Relaxed structures from a DFT study of SiH4 adsorbed on Si-terminated tetragonal WSi2(112) precovered with 8.0 Cl per nm²

They can include metastable forms and reference structures, such as a clean host or a free molecule. Learned potentials proposed many of the starting structures, and made any amorphous part.

A slab (Cl10H4Si61W24), relaxed in rev-vdW-DF2 with the first 48 atoms held:
99
Lattice="12.8777 0 0 -3.2607 9.6582 0 0 0 27.5" pbc="T T F"
Si 3.079 3.092 6
Si 9.518 3.092 6
Si -0.154 6.311 6
Si 6.285 6.311 6
Si 3.051 9.531 6
Si 9.49 9.531 6
Si 5.51 2.3 6.67
Si 11.949 2.3 6.67
Si 2.276 5.519 6.67
Si 8.715 5.519 6.67
Si -0.957 8.739 6.67
Si 5.482 8.739 6.67
W 1.479 1.485 7.322
W 7.918 1.485 7.322
W 4.685 4.705 7.322
W 11.124 4.705 7.322
W 1.451 7.924 7.322
W 7.89 7.924 7.322
Si 3.887 0.671 7.973
Si 10.326 0.671 7.973
Si 0.654 3.89 7.973
Si 7.093 3.89 7.973
Si 3.86 7.109 7.973
Si 10.299 7.109 7.973
Si 3.085 3.098 8.643
Si 9.524 3.098 8.643
Si -0.148 6.317 8.643
Si 6.29 6.317 8.643
Si 3.057 9.537 8.643
Si 9.496 9.537 8.643
W 5.493 2.283 9.294
W 11.932 2.283 9.294
W 2.26 5.503 9.294
W 8.699 5.503 9.294
W -0.973 8.722 9.294
W 5.465 8.722 9.294
Si 1.462 1.468 9.946
Si 7.901 1.468 9.946
Si 4.668 4.688 9.946
Si 11.107 4.688 9.946
Si 1.435 7.907 9.946
Si 7.874 7.907 9.946
Si 3.893 0.676 10.616
Si 10.332 0.676 10.616
Si 0.66 3.896 10.616
Si 7.099 3.896 10.616
Si 3.866 7.115 10.616
Si 10.304 7.115 10.616
W 3.068 3.09 11.233
W 9.506 3.089 11.233
W 3.048 9.527 11.236
W 9.487 9.526 11.237
W -0.15 6.313 11.264
W 6.289 6.313 11.256
Si 2.277 5.513 11.872
Si 8.721 5.508 11.873
Si -0.952 8.758 11.882
Si 5.485 8.763 11.88
Si 5.504 2.288 12.006
Si 11.939 2.291 12.006
Si 1.45 1.478 12.792
Si 7.886 1.479 12.807
Si 4.669 4.675 12.777
Si 11.107 4.673 12.796
Si 1.435 7.9 12.796
Si 7.873 7.903 12.786
W 3.879 7.138 13.124
W 10.314 7.138 13.129
W 3.909 0.683 13.197
W 10.346 0.682 13.199
W 0.7 3.941 13.188
W 7.136 3.945 13.189
Si 3.08 3.09 13.815
Si 9.513 3.098 13.821
Si 6.229 6.292 13.832
Si 3.064 9.497 13.831
Si 9.5 9.5 13.83
Si -0.212 6.286 13.851
Si 2.392 5.556 14.472
Si 8.764 5.616 14.479
Si 5.548 8.747 14.507
Si -0.917 8.775 14.506
Cl -0.123 3.03 15.433
Si 4.65 1.442 15.46
Si 11.088 1.438 15.458
Cl 6.266 3.091 15.453
Cl 2.345 5.694 16.546
Cl 8.614 5.734 16.548
Cl 5.479 8.476 16.571
Cl -0.979 8.562 16.575
Cl 5.63 0.162 16.809
Cl 12.031 0.159 16.83
Cl 3.323 2.394 16.79
Cl 9.776 2.437 16.779
H -1.025 5.451 16.985
Si -0.822 5.224 18.444
H -0.11 3.93 18.651
H -0.007 6.34 19.005
H 10.73 5.182 19.123

A slab (Cl10H4Si61W24), relaxed in rev-vdW-DF2 with the first 48 atoms held:
99
Lattice="12.8777 0 0 -3.2607 9.6582 0 0 0 27.5" pbc="T T F"
Si 3.079 3.092 6
Si 9.518 3.092 6
Si -0.154 6.311 6
Si 6.285 6.311 6
Si 3.051 9.531 6
Si 9.49 9.531 6
Si 5.51 2.3 6.67
Si 11.949 2.3 6.67
Si 2.276 5.519 6.67
Si 8.715 5.519 6.67
Si -0.957 8.739 6.67
Si 5.482 8.739 6.67
W 1.479 1.485 7.322
W 7.918 1.485 7.322
W 4.685 4.705 7.322
W 11.124 4.705 7.322
W 1.451 7.924 7.322
W 7.89 7.924 7.322
Si 3.887 0.671 7.973
Si 10.326 0.671 7.973
Si 0.654 3.89 7.973
Si 7.093 3.89 7.973
Si 3.86 7.109 7.973
Si 10.299 7.109 7.973
Si 3.085 3.098 8.643
Si 9.524 3.098 8.643
Si -0.148 6.317 8.643
Si 6.29 6.317 8.643
Si 3.057 9.537 8.643
Si 9.496 9.537 8.643
W 5.493 2.283 9.294
W 11.932 2.283 9.294
W 2.26 5.503 9.294
W 8.699 5.503 9.294
W -0.973 8.722 9.294
W 5.465 8.722 9.294
Si 1.462 1.468 9.946
Si 7.901 1.468 9.946
Si 4.668 4.688 9.946
Si 11.107 4.688 9.946
Si 1.435 7.907 9.946
Si 7.874 7.907 9.946
Si 3.893 0.676 10.616
Si 10.332 0.676 10.616
Si 0.66 3.896 10.616
Si 7.099 3.896 10.616
Si 3.866 7.115 10.616
Si 10.304 7.115 10.616
W 3.068 3.09 11.233
W 9.506 3.09 11.234
W 3.048 9.527 11.236
W 9.487 9.526 11.237
W -0.149 6.313 11.264
W 6.289 6.313 11.256
Si 2.277 5.513 11.872
Si 8.72 5.508 11.873
Si -0.952 8.758 11.882
Si 5.484 8.764 11.88
Si 5.504 2.288 12.006
Si 11.939 2.29 12.006
Si 1.45 1.478 12.793
Si 7.886 1.479 12.808
Si 4.669 4.675 12.776
Si 11.107 4.673 12.795
Si 1.435 7.901 12.795
Si 7.874 7.903 12.786
W 3.879 7.138 13.124
W 10.314 7.138 13.129
W 3.909 0.683 13.197
W 10.347 0.682 13.199
W 0.7 3.941 13.188
W 7.136 3.946 13.189
Si 3.08 3.09 13.815
Si 9.513 3.097 13.821
Si 6.229 6.292 13.831
Si 3.065 9.497 13.831
Si 9.501 9.499 13.83
Si -0.211 6.285 13.85
Si 2.392 5.555 14.473
Si 8.767 5.613 14.478
Si 5.552 8.743 14.507
Si -0.911 8.769 14.506
Cl -0.124 3.031 15.432
Si 4.65 1.442 15.46
Si 11.089 1.438 15.458
Cl 6.265 3.092 15.453
Cl 2.343 5.693 16.547
Cl 8.614 5.734 16.547
Cl 5.481 8.473 16.571
Cl -0.977 8.56 16.575
Cl 5.632 0.163 16.809
Cl 12.034 0.159 16.829
Cl 3.322 2.392 16.79
Cl 9.776 2.435 16.779
H -1.025 5.454 16.982
Si -0.83 5.225 18.442
H -0.161 3.91 18.653
H 0.018 6.316 19.001
H 10.72 5.226 19.12

A slab (Cl10Si60W24), relaxed in rev-vdW-DF2 with the first 48 atoms held:
94
Lattice="12.8777 0 0 -3.2607 9.6582 0 0 0 27.5" pbc="T T F"
Si 3.079 3.092 6
Si 9.518 3.092 6
Si -0.154 6.311 6
Si 6.285 6.311 6
Si 3.051 9.531 6
Si 9.49 9.531 6
Si 5.51 2.3 6.67
Si 11.949 2.3 6.67
Si 2.276 5.519 6.67
Si 8.715 5.519 6.67
Si -0.957 8.739 6.67
Si 5.482 8.739 6.67
W 1.479 1.485 7.322
W 7.918 1.485 7.322
W 4.685 4.705 7.322
W 11.124 4.705 7.322
W 1.451 7.924 7.322
W 7.89 7.924 7.322
Si 3.887 0.671 7.973
Si 10.326 0.671 7.973
Si 0.654 3.89 7.973
Si 7.093 3.89 7.973
Si 3.86 7.109 7.973
Si 10.299 7.109 7.973
Si 3.085 3.098 8.643
Si 9.524 3.098 8.643
Si -0.148 6.317 8.643
Si 6.29 6.317 8.643
Si 3.057 9.537 8.643
Si 9.496 9.537 8.643
W 5.493 2.283 9.294
W 11.932 2.283 9.294
W 2.26 5.503 9.294
W 8.699 5.503 9.294
W -0.973 8.722 9.294
W 5.465 8.722 9.294
Si 1.462 1.468 9.946
Si 7.901 1.468 9.946
Si 4.668 4.688 9.946
Si 11.107 4.688 9.946
Si 1.435 7.907 9.946
Si 7.874 7.907 9.946
Si 3.893 0.676 10.616
Si 10.332 0.676 10.616
Si 0.66 3.896 10.616
Si 7.099 3.896 10.616
Si 3.866 7.115 10.616
Si 10.304 7.115 10.616
W 3.067 3.09 11.235
W 9.507 3.089 11.235
W 3.048 9.525 11.236
W 9.488 9.526 11.236
W -0.15 6.313 11.258
W 6.29 6.312 11.257
Si 2.278 5.511 11.873
Si 8.716 5.512 11.873
Si -0.954 8.764 11.882
Si 5.485 8.763 11.881
Si 5.506 2.286 12.008
Si 11.945 2.286 12.006
Si 1.446 1.476 12.814
Si 7.885 1.476 12.815
Si 4.67 4.675 12.776
Si 11.109 4.677 12.771
Si 1.439 7.901 12.788
Si 7.877 7.901 12.79
W 3.88 7.136 13.126
W 10.317 7.137 13.127
W 3.91 0.681 13.199
W 10.35 0.681 13.198
W 0.696 3.946 13.189
W 7.136 3.945 13.189
Si 3.076 3.09 13.818
Si 9.518 3.087 13.817
Si -0.202 6.286 13.833
Si 6.238 6.285 13.834
Si 3.069 9.494 13.834
Si 9.509 9.494 13.834
Si 8.841 5.545 14.477
Si 2.389 5.559 14.477
Si -0.861 8.72 14.508
Si 5.573 8.724 14.507
Si 4.653 1.44 15.46
Si 11.092 1.435 15.46
Cl -0.182 3.097 15.455
Cl 6.258 3.099 15.455
Cl 2.287 5.688 16.548
Cl 8.742 5.677 16.547
Cl -0.928 8.449 16.573
Cl 5.504 8.451 16.572
Cl 5.651 0.168 16.805
Cl 12.093 0.162 16.802
Cl 3.313 2.368 16.794
Cl 9.754 2.36 16.797
